Computed values

Pt6Ni5Mo (No. 71) by r²SCAN -> ⟨V_Bader⟩(Mo) 11.8 Å3, ⟨V_Bader⟩(Ni) 10.1 Å3, ⟨V_Bader⟩(Pt) 16.5 Å3
Rh6CeSi4 (No. 187) by r²SCAN -> ⟨V_Bader⟩(Ce) 18.1 Å3, ⟨V_Bader⟩(Rh) 16.4 Å3, ⟨V_Bader⟩(Si) 10.8 Å3
In6ZrSc (No. 123) by r²SCAN -> ⟨V_Bader⟩(Sc) 13.2 Å3, ⟨V_Bader⟩(Zr) 18.0 Å3, ⟨V_Bader⟩(In) 24.8 Å3
Fe5RhAl6 (Cmmm) by r²SCAN -> ⟨V_Bader⟩(Fe) 17.4 Å3, ⟨V_Bader⟩(Rh) 24.1 Å3, ⟨V_Bader⟩(Al) 6.9 Å3
SrAg2Rb3F9 (No. 12) by r²SCAN -> ⟨V_Bader⟩(Rb) 26.6 Å3, ⟨V_Bader⟩(Ag) 14.4 Å3, ⟨V_Bader⟩(Sr) 16.1 Å3, ⟨V_Bader⟩(F) 16.1 Å3
Sn2Ga4In5 (No. 12) by r²SCAN -> ⟨V_Bader⟩(In) 26.3 Å3, ⟨V_Bader⟩(Ga) 20.3 Å3, ⟨V_Bader⟩(Sn) 29.9 Å3
TaBaS3 (No. 62) by r²SCAN -> ⟨V_Bader⟩(Ba) 25.7 Å3, ⟨V_Bader⟩(Ta) 12.4 Å3, ⟨V_Bader⟩(S) 25.5 Å3
Pd2Ba6I3Cl (No. 12) by r²SCAN+rVV10 -> ⟨V_Bader⟩(Ba) 31.5 Å3, ⟨V_Bader⟩(Pd) 44.9 Å3, ⟨V_Bader⟩(I) 53.1 Å3, ⟨V_Bader⟩(Cl) 33.7 Å3